DFT results

With PBEsol on HSE06 geometries, we obtain for Co on Sn's site in rutile SnO2 (space group P42/mnm) (charge -1, spin 2, about D2h symmetry) a net spin on all the Co atoms of 2.95 electrons, a net spin on all the O atoms of 1.01 electrons and a net spin on all the Sn atoms of 0.03 electrons.